First-principles data

transition-state theory on optB88-vdW//r2SCAN+rVV10 predicts that bis(cyclopentadienyl)ruthenium adsorbed on methylated amorphous SiO₂ with 2.8 × 10¹⁴ Si-CH₃/cm² and 1.4 × 10¹⁴ OH/cm² (SiOCH model) (supercell area of 1.45 nm²) (remark: not checked against measurements; one patch of a glass that a learned potential made; the slab may have a lower form) has an Arrhenius desorption activation energy of the intact molecule at 250 °C of 0.77 eV, a log10(k_des/s⁻¹) for molecular desorption at 150 °C of 7.3, a log10(k_des/s⁻¹) for molecular desorption at 250 °C of 9.1, a log10(k_des/s⁻¹) for molecular desorption at 350 °C of 10.3 and a log10(k_des/s⁻¹) for molecular desorption at 450 °C of 11.1.

transition-state theory on r2SCAN+rVV10 gives (1,3-cyclohexadiene)(p-cymene)ruthenium adsorbed on a full inhibitor layer of acetylacetone (enol) (bound by Hacac + NH2* → C5H7O2* + NH3; 3.4 per nm²), less one molecule per cell, on amorphous Si₃N₄ with 4.3×10¹⁴ cm⁻² NH₂ and 4.3×10¹⁴ cm⁻² NH (supercell area of 1.16 nm²) (remark: not checked against measurements; crowded by its periodic images; one patch of a glass that a learned potential made; the slab has a lower form; with estimated vibrations) an Arrhenius desorption activation energy of the intact molecule at 250 °C of 0.76 eV, a log10 of the desorption prefactor of the molecularly adsorbed species in s⁻¹ at 250 °C of 18.9, a log10(k_des/s⁻¹) for molecular desorption at 150 °C of 9.9, a log10(k_des/s⁻¹) for molecular desorption at 250 °C of 11.6 and a log10(k_des/s⁻¹) for molecular desorption at 350 °C of 12.8.